First-principles data

Calculations on Ge2OS [R-3, rhombohedral] with HSE06 yield a formation energy of -0.6 eV per atom.
Calculations on KMo5SeS9 [P-1, triclinic] with r2SCAN yield a formation energy of -0.9 eV per atom.
With r2SCAN+rVV10, we obtain for CsRbNi12In14 [R3m, rhombohedral] a formation energy of -0.2 eV per atom.
With r2SCAN, we obtain for GdAg24Rh7F48 [P-1, triclinic] a formation energy of -1.6 eV per atom.
Calculations on Ti4Nb2Re4Hg3 [I4/mmm] with r2SCAN yield a formation energy of -0.3 eV per atom.
With r2SCAN+rVV10, we obtain for CaTi2N3 [P-3m1, trigonal] a formation energy of -1.8 eV per atom.
With r2SCANh, we obtain for FeIn2GaO6 [R3, rhombohedral] a formation energy of -1.9 eV per atom.
Calculations on Ti3ZnO [Cmcm] with r2SCAN yield a formation energy of -1.3 eV per atom.
Calculations on GaAl12 [P-1] with r2SCAN yield a formation energy of 0.0 eV per atom.
Calculations on NaCaSiTe3 [C2/m, monoclinic] with r2SCAN yield a formation energy of -1.0 eV per atom.
Calculations on Cs2SrTi2O6 [I4/mmm] with r2SCAN yield a formation energy of -2.9 eV per atom.
Calculations on Li3VO4 [Pmn21] with r2SCAN+rVV10 yield a formation energy of -2.6 eV per atom.
Calculations on La16Ni7CrO24F16 [P-1] with r2SCAN+U yield a formation energy of -3.4 eV per atom.
With r2SCAN+rVV10, we obtain for Zn2Ti3Se2S6 [P4332] a formation energy of -1.2 eV per atom.
Calculations on KTlBa5Nb8O26 [Cm, monoclinic] with r2SCAN yield a formation energy of -3.0 eV per atom.
With r2SCAN, we obtain for PrNiSb2 [P4/nmm, tetragonal] a formation energy of -0.8 eV per atom.